First-principles data

| Compound | Space group | System | Theory | Remark | Result |
|---|---|---|---|---|---|
| GaInO4Zn | No. 160 | Gd(In) defect | DD-RSH-CAM | not converged with the cell's size; the carriers may be the host's own; a charge may not be stable | free-to-bound emission linewidth at room temperature (electron capture in charge state +1) 0.67 eV |
| *BF3 → *BF2 + *F over Mo(111) | - | - | rev-vdW-DF2 | - | d(F–B) at the transition state for the bond being cleaved 2.02 Å; ν_imag of the transition state (magnitude, slab frozen) 246 cm⁻¹; net Bader charge of the adsorbate at the transition state -1.06 e; ZPVE correction to the forward barrier height -0.03 eV |
| gas-phase reaction Ga(tBu)3 + HF → Ga(tBu)2F + isobutane | - | - | PBE0-D3(BJ) | - | ΔH_rxn at 298 K -143.4 kJ mol⁻¹; reaction entropy at 298 K and 1 bar 48 J/(mol K) |
| Si0.75Ge0.25(001)-2×1 with H surface coverage, in-plane lattice constant fixed to that of Si (ε = −1.0%) | - | reaction SiCl2(g) + H* → SiHCl2* (insertion in a surface bond) at a surface Si atom, 2.36 nm² simulation cell | transition-state theory on ωB97M-V//r2SCAN+rVV10 | not checked against measurements; one random arrangement of the alloy | log₁₀ of the first-order rate constant for reaction from the adsorbed state, in s⁻¹, at 800 °C 8.3; log₁₀ of the first-order rate constant for reaction from the adsorbed state, in s⁻¹, at 1000 °C 9.0 |
| Cu–Ge pair (neutral atoms, isolated) | - | lowest electronic state obtained, classical binary collision, repulsive part of the potential only, energy in the centre-of-mass frame | scalar-relativistic Hartree-Fock | not checked against measurements | diffusion cross section at 100 eV 3.57 Å²; diffusion cross section at 300 eV 2.30 Å²; diffusion cross section at 1000 eV 1.25 Å²; diffusion cross section at 3000 eV 0.630 Å² |
| AlRu | No. 221 | F(Al) defect | r2SCAN | not checked against measurements | relative formation energy of F (most stable site = 0) under extreme Ru-rich conditions, at which a native defect forms at no energy cost 1.66 eV; relative formation energy of F (most stable site = 0) under extreme Al-rich conditions, at which a native defect forms at no energy cost 3.56 eV; E_f − E_f,min for F sites at mid-range chemical potentials 2.61 eV |
| m-phase ZrO2 (P21/c) containing lanthanum at 6.25% and niobium at 6.25% of all cations | - | zero stress, one Zr28La2Nb2O64 special quasirandom structure (SQS) | r2SCAN+rVV10 | not checked against measurements | relative energy with respect to the ferroelectric Pca2_1 phase -14.9 meV per formula unit |
| oxygen vacancy (V_O) in the vicinity of the Al2O3/GaN(0001) interface | - | depth 3.6 Å in a-Al2O3 from interface 1 with the Ga face (0001) of GaN, site with 3 Al neighbours | r2SCAN | one site in one model; a metastable level in HSE06; the same calculation in HSE06 missed its lab check | (+1/0) charge transition level above the VBM of GaN 2.12 eV |
| the gas-phase reaction Ir(MeCp)(cod) → Ir(cod) + MeCp | - | cod: 1,5-cyclooctadiene | a collision-limit estimate on ωB97M-V//PBE0-D3(BJ) | not checked against measurements | log10 k∞ (s⁻¹), upper bound, 200 °C -31.5; log10 k∞ (s⁻¹), upper bound, 300 °C -22.3; log10 k∞ (s⁻¹), upper bound, 400 °C -15.8 |
| SiH2OC(CF3)(CHC(CF3)(O)) adsorbate on Ru(0001) | - | - | optB88-vdW//rev-vdW-DF2 | the same calculation in rev-vdW-DF2 missed its lab check | E_f vs. H2O(g), CH4(g), SiH4(g), HF(g) and H2(g) 5.47 eV |
| Lu-substituted polar orthorhombic ZrO2 with Lu on 6.25% of cation sites and 1.56% of the O sites vacant to compensate it | - | (001) epitaxial film, +2% biaxial strain, alloy modeled by one Zr30Lu2O63 SQS | r2SCAN+rVV10 | - | volume per cation site 35.10 Å^3; mean anion polar displacement (fluorite reference) 0.250 Å; mean of the two in-plane normal stresses (positive in tension) 7.8 GPa |
| solid Zr(C5Me5)(BH4)2Cl | - | molecular solid crystallizing in P21/c, primitive cell containing 4 formula units | PBE0-D4//rev-vdW-DF2 | the same calculation in rev-vdW-DF2 missed its lab check on differences between like compounds | ΔE_sub (static, no vibrations) 92.1 kJ mol⁻¹; approximate solid-to-gas enthalpy change at 298 K (static energy change − 2RT) 87.2 kJ mol⁻¹; D4 dispersion contribution to the static sublimation energy 92.3 kJ mol⁻¹ |
| reaction TaO(OH)3(g) → Ta(OH)3(g) + O(g) | - | - | PBE0-D3(BJ)//ωB97X-D3(BJ) | not checked against measurements | dissociation energy at 0 K 8.02 eV |
| vacuum-separated ZrO2 (001) slab containing 12 cation planes and constructed from the non-centrosymmetric orthorhombic structure (space group Pca2_1) | - | polar c axis, 1 O²⁻ moved from the negative face to the positive face per 1×2 surface supercell of 53 Å² | one-shot HSE06 on r2SCAN+rVV10 orbitals and geometries | not checked against measurements; the k-mesh can miss a band edge | E_vac − E_CBM(bulk) at the positive polar face 2.58 eV; bulk-referenced electron affinity (negative polarization face) 2.80 eV |
| surface-bound SiHI on PtSi (011) in the b < a < c axis setting, Si-terminated | - | - | rev-vdW-DF2 | - | net charge of the adsorbed species by Bader analysis 0.26 e; change in work function due to adsorption of one adsorbate per 1.58 nm² 0.14 eV; harmonic ν_max of the adsorbate 2099 cm⁻¹ |
| amorphous Si4O5N2 | - | one N2 molecule, at one cell's bottleneck, in a ring of 6 Si, 3 N and 3 O atoms, centred 2.06 Å from the nearest atom of the undisturbed glass, closest contact N to N 2.38 Å | rev-vdW-DF2 on r2SCAN+rVV10 geometries | not checked against measurements; a learned potential made the glass | energy barrier for permeation from the gas phase to the highest saddle point on the most favourable path through the glass 2.78 eV; diffusion barrier (highest point on the lowest-barrier path through the glass, relative to the lowest-energy site) 2.82 eV |
| β-Si3N4 (0001) facet functionalized with NH2 at 6.0/nm² and NH at 6.0/nm² | - | C atom (in C2H7AlN; bonded to 2 H, C and Al) of the adsorbed product of the step N-AlEt2* + NH3 → N-AlEt(NH2)* + C2H6 (earlier: AlEt3 monomer binds at N-H and loses Et as C2H6), coverage 0.67 × 10¹⁴ cm⁻² | r2SCAN ΔSCF on r2SCAN+rVV10 geometries | not checked against measurements; the product may have lower forms | carbon 1s core-electron binding energy shift (ΔCEBE) from C bonded to 2 H, C and Al in an isolated Al(C₂H₅)₃ molecule -1.95 eV; initial-state part of the C 1s shift (relative to C bonded to 2 H, C and Al in gaseous AlEt3) -0.98 eV; final-state (screening) part of the C 1s shift (relative to C bonded to 2 H, C and Al in gaseous AlEt3) -0.97 eV |
| alpha-quartz O2Si | - | Fe(i) defect, charge +2, spin 2, about C1 symmetry, nucleus: O with 2 Si at 1.64 to 1.68 Å and 1 Fe at 2.31 Å, 2.31 Å from the atom with the most spin | HSE06 | - | isotropic ¹⁷O hyperfine constant A_iso -8.54 MHz; electron–nuclear dipolar coupling constant T for ¹⁷O (A∥ = A_iso + 2T) -1.64 MHz; spin-up minus spin-down electron count in the atom's Voronoi cell 0.027 electrons; net s-electron spin within the atom's projector augmented-wave sphere 0.004 electrons; p-orbital spin population in the atom's PAW sphere 0.018 electrons |
| the aqueous reaction CH3C(O)OOH + Si(OH)3(CH3) → CH3COOH + Si(OH)3(OCH3) | - | undissociated molecules at 1 mol/L in pure water, no explicit solvent | LC-ωPBE-D3(BJ)/SMD//B3LYP-D4 | checked against only a few measurements | reaction Gibbs energy ΔrG at 25 °C -329.8 kJ mol⁻¹ |
| W vacancy in freestanding monolayer 2H-WTe2 | - | - | r2SCAN+rVV10 | - | thermodynamically stable charge state with the Fermi level at mid-gap 0.00 e |
| AlH2(N(CH3)3) adsorbed on Ir(111) | - | - | r2SCAN+rVV10//rev-vdW-DF2 | the same calculation in rev-vdW-DF2 missed its lab check | ΔE_form (ref. Al(s), CH4(g), NH3(g), H2(g)) -1.79 eV |
| C2H4* + O* → CH2CH* + OH* on Ni(111) | - | - | harmonic transition-state theory on r2SCAN+rVV10//rev-vdW-DF2 | the same calculation in rev-vdW-DF2 missed its lab check on barriers | log10(kf/s⁻¹) at 200 °C, per site at unit coverages 2.0; log10(kf/s⁻¹) at 300 °C, per site at unit coverages 3.9; log10(kf/s⁻¹) at 400 °C, per site at unit coverages 5.3; lg(k_rev/s⁻¹) at 300 °C, site-normalised, unit coverages 4.3 |
| the reaction CH3C(CH2)OH* → CH2C(CH2)OH* + H* on Cu(111) | - | - | RPBE//rev-vdW-DF2 | not checked against measurements | reaction energy relative to isolated adsorbed species, without coadsorbate interactions 0.73 eV |
| clean W(110) surface | - | reaction Ru(EtCp)2 → C14H17Ru* + H* (by C-H scission; Ru(EtCp)2 = bis(ethylcyclopentadienyl)ruthenium) at a full inhibitor layer of butanal (bound by butanal → C4H7O* + ½ H2; 4.0 per nm²), less one molecule per cell,, 1.48 nm² periodic slab model | r2SCAN+rVV10 | - | atoms-in-molecules (AIM) charge of the reacting W atom at the transition state 0.29 e; atoms-in-molecules (AIM) charge of the reacting C atom at the transition state -0.35 e; atoms-in-molecules (AIM) charge of the reacting H atom at the transition state -0.09 e |